Simulation summary

In6WO12 (21-31) surface (R-3) / r²SCAN (remark: perhaps lowered by a distortion) / surface energy σ: 1.01 J/m2
EuPt2Si2 (I4/mmm), (100) surface / r²SCAN / surface energy σ: 1.11 J/m2
ordered Mg0.5Zn0.5AlAsTe (001) surface (P-42_1m) / r²SCAN / surface energy σ: 0.43 J/m2
Pd4SbTe6I (01-12) surface (P3m1) / r2SCAN+rVV10 / surface energy σ: 0.40 J/m2
LiGdAg3Ir3(SO4)8 (100) surface (C2) / r²SCAN / surface energy σ: 0.65 J/m2
Cs3Cu3Sb2O8 (01-12) surface (R-3m) / r²SCAN / surface energy σ: 0.32 J/m2
In4SnBi4 (130) surface (I4/m) / r2SCAN+rVV10 / surface energy σ: 0.39 J/m2
Ta3O6N (010) surface (Cc) / r2SCAN+rVV10 / surface energy σ: 1.26 J/m2